Computed values

At the DFT (r2SCAN) level, La2Zn3Al5 (P4mm) (spin-orbit: if heavy) shows a resistivity at 300 K of a square wire 8 nm wide in r2SCAN, with any correction for spin-orbit coupling of 49.8 μΩ cm.
At the DFT (r2SCAN) level, Al3CrZr24N32 (P-3m1) (remark: the magnetic order is undecided) shows a net moment of 0.0 μB/atom.
At the r2SCAN+rVV10 level, Sr6Nb7O21 (R-3) shows a computed band gap of 0.0 eV.
At the r2SCAN+rVV10 with independent particles and HSE06's gap, at long wavelengths level, Mg2Zn5Al2(Br2Cl)2(OH)14F4 (P-1) shows a long-wave birefringence by independent particles of 0.488 and a long-wave refractive index by independent particles of 1.77.
At the DFT (r2SCAN) level, Mg6Pd3Sn (110) (C2/c) shows a surface energy of 1.0 J/m2.
At the r2SCAN+rVV10 level, Fe2HfGe (Fm-3m) shows a bulk modulus of 221 GPa.
According to hybrid DFT (HSE06), HfV(BO3)2 (R-3) (temperature: 300, grain: 50) (remark: without scattering by spins) has a lattice thermal conductivity in its best direction at 300 K by the Boltzmann equation in HSE06 of 12.49 W/(m K), a mean lattice thermal conductivity with one isotope of each element at 300 K by the Boltzmann equation in HSE06 of 11.76 W/(m K), a lattice thermal conductivity along a at 300 K by the Boltzmann equation in HSE06 of 12.49 W/(m K), a lattice thermal conductivity along b at 300 K by the Boltzmann equation in HSE06 of 12.49 W/(m K) and a lattice thermal conductivity along c at 300 K by the Boltzmann equation in HSE06 of 9.76 W/(m K).
According to r2SCAN+rVV10, Pt3InAs (11-21) (P-6m2) has a surface energy of 0.9 J/m2.
According to r2SCANh, Cd2SnSiP4 (I-4) has an electronic permittivity of 9.38, a lowest optical vibration at Γ of 66 cm⁻¹ and a highest vibration at Γ, with the longitudinal shift of 482 cm⁻¹.
According to DFT (r2SCAN), K2NiH4 (I4/mmm) has a volume of 17 Å³/atom.
According to Boltzmann equation in r2SCAN+rVV10, Cs2CdTe2 (Ibam) (temperature: 300) has a mean lattice thermal conductivity at 300 K by the Boltzmann equation in r2SCAN of 0.63 W/(m K), a lattice thermal conductivity in its worst direction at 300 K by the Boltzmann equation in r2SCAN of 0.41 W/(m K), a ratio of the best direction's lattice thermal conductivity to the worst's at 300 K by the Boltzmann equation in r2SCAN of 2.35, a mean width of the phonons, as a share of their frequency, in r2SCAN with dispersion forces at 300 K of 3.6 % and a share of the lattice thermal conductivity that is tunnelling between modes in r2SCAN with dispersion forces at 300 K of 13 %.
According to DFT (r2SCAN), Gd3W2P3N12 (Ia-3d) (remark: the magnetic order is undecided) has a net moment of 0.0 μB/atom.
At the r2SCAN+rVV10 level, OsW2Te4 (C2/m) shows a bulk modulus of 103 GPa.
At the r2SCAN+rVV10 level, NbOCl (R3m) shows a shear modulus of 45 GPa and a Young's modulus of 112 GPa.
According to hybrid DFT (HSE06), MgBe2O3 (Pbcn) has a volume of 8 Å³/atom.
At the Meep, on r2SCAN level, Mo2Re2N (R-3m) shows a wire-grid extinction ratio at 365 nm of 48.5 dB and a wire-grid transmittance at 365 nm of 59 %.